{"formula": "gaseous SiMe2(OEt)2", "case": "name: diethoxydimethylsilane", "xc": "binary-encounter-Bethe (BEB) theory on Hartree-Fock orbitals with an ωB97M-V threshold", "remark": "not checked against measurements", "maximum total ionisation cross section by electron impact [Å²]": 21.8, "E(σ_max) for electron-impact ionization [eV]": 80}